First-principles data

formula & symmetry & theory & result \\
\hline
CaSnSe2 & I41/amd & the study of doping limits (r2SCAN+rVV10, against HSE06's band edges) & p-type pinning level E$_{pin}$ − E$_{VBM}$ -0.97 eV; n-type Fermi-level limit below E$_{C}$ 0.69 eV \\
Bi14Mo5O36 & C2 & the study of doping limits (r2SCAN, against HSE06's band edges) & p-type pinning level E$_{pin}$ − E$_{VBM}$ 1.65 eV \\